Q: What does hybrid DFT (HSE06) give for a pair made of oxygen-site fluorine and silicon-site zirconium in quartz (silica) [P3221] (charge 0, spin 1/2, about C1 symmetry, nucleus: O with 1 Si at 1.60 Å and 1 Zr at 1.93 Å, 1.93 Å from the atom with the most spin) (remark: this charge is never the stable one)?
A: The ¹⁷O principal hyperfine coupling constant (smallest in magnitude) is 1.61 MHz, the intermediate-magnitude principal value of the ¹⁷O hyperfine tensor is 3.77 MHz, the largest-magnitude principal value of the ¹⁷O hyperfine tensor is 5.32 MHz and the core-polarization contribution to the ¹⁷O isotropic hyperfine coupling constant is -1.00 MHz.